First-principles data

crystal & space group & method & result \\
\hline
orthorhombic TmNiGa$_{4}$ & Cmcm & r2SCAN & reflectance (450 nm) 61 %; reflectance (550 nm) 61 %; reflectance (633 nm) 62 %; reflectance (650 nm) 62 % \\
LaK$_3$Sb$_2$Te$_6$ & C2/m & r2SCAN+rVV10 & calculated band gap 1.80 eV \\
CoMg$_2$Cs$_3$H$_9$ & C2/m & r2SCAN & calculated band gap 0.00 eV \\
FeP$_2$TeO$_8$ & P-1 & r2SCAN+U & bulk over shear modulus 1.13; longitudinal sound speed 3.35 km/s; transverse sound speed 2.13 km/s; mean sound speed 2.34 km/s; Debye temperature 289 K; minimum lattice thermal conductivity 0.73 W/(m K) \\
Co$_2$HfMg & P4/mmm & r2SCAN & net magnetic moment 0.00 μB per atom \\
In$_2$AgS$_4$ & Fd-3m & HSE06 & calculated band gap 0.00 eV \\
BaNaBSe$_3$ & C2/m & r2SCAN+rVV10 & electron mass (at 3° from c) 0.88 m_e; electron mass (along b) 1.0 m_e; electron mass (at 3° from the normal to the bc plane) 2.9 m_e \\
ZnBaRbF$_6$ & Imma & r2SCAN shifted to the HSE06 gap & calculated onset above band gap 0.29 eV; onset of direct absorption at 10 per μm 2.32 eV; direct absorption at 589 nm 1.4 per μm; efficiency of an ideal solar cell 0.5 μm thick by direct absorption 20.4 % \\
Al$_8$Cu$_4$Eu & I4/mmm & r2SCAN & mean Bader charge (Eu) 1.10 e; mean Bader charge (Cu) -1.38 e; mean Bader charge (Al) 0.55 e \\
Bi$_2$RhY$_6$ & P-62m & r2SCAN+rVV10 & formation energy -0.76 eV per atom \\
Zn$_2$MnAs$_2$O$_8$ & P-1 & r2SCAN+U & elastic constant (C24) -6.9 GPa; elastic constant (C25) 5.1 GPa; elastic constant (C26) -3.2 GPa; elastic constant (C34) 5.2 GPa; elastic constant (C35) 15.9 GPa; elastic constant (C36) -1.7 GPa \\
SnNiCe & Pnma & r2SCAN & mean Bader basin volume (Ce) 21.7 Å³; mean Bader basin volume (Ni) 17.9 Å³; mean Bader basin volume (Sn) 25.3 Å³ \\